Within r²SCAN, an O atom (bonded to 2 Ga and 1 Zn; 3.24 Å from the defect) at interstitial H (charge +1; as a hydroxyl; nearest metals Ga at 2.3 Å, Zn at 2.6 Å, Ga at 2.7 Å, Zn at 2.9 Å and Zn at 3.1 Å) in amorphous gallium-zinc oxide (1:5 Ga:Zn) (remark: such values missed their lab check; a learned potential made the glass) is found to have a C_Q(¹⁷O) of 5.38 MHz and an EFG asymmetry parameter η of 0.49. An O atom (bonded to 1 In, 1 Ga and 1 Zn; to 1 In, 1 Ga and 2 Zn without the defect; 2.53 Å from the defect) at an O vacancy holding one H (charge +1; as H on metal; the missing O was bonded to 2 In, 1 Ga and 1 Zn; nearest metals In at 2.1 Å, In at 2.2 Å, Ga at 2.2 Å, Zn at 2.6 Å and Zn at 3.6 Å) in amorphous In-Ga-Zn oxide (In:Ga:Zn = 1:3:2) was studied in LAK on r²SCAN geometries (remark: such values missed their lab check; a learned potential made the glass), where its C_Q(¹⁷O) equals 3.95 MHz. Within HSE06 on r²SCAN geometries, an O atom (bonded to 3 In at 2.01 to 2.14 Å) in amorphous indium-zinc oxide (2:1 In:Zn) (quenched structure 2, no defects) (remark: such values missed their lab check; a learned potential made the glass) is found to have a C_Q(¹⁷O) of 5.64 MHz. An O atom (bonded to 1 In and 2 Ga; 3.28 Å from the defect) at an O vacancy holding two H (charge +2; as one H on metal and a hydroxyl; the missing O was bonded to 2 In and 1 Ga; nearest metals Ga at 1.9 Å, In at 2.0 Å, In at 2.3 Å, Ga at 3.3 Å and Zn at 3.6 Å) in non-crystalline InGaZnO$_4$ formed by cooling at 3 kelvin per picosecond was studied in LAK on r²SCAN geometries (remark: such values missed their lab check; a learned potential made the glass), where its C_Q(¹⁷O) equals 5.64 MHz.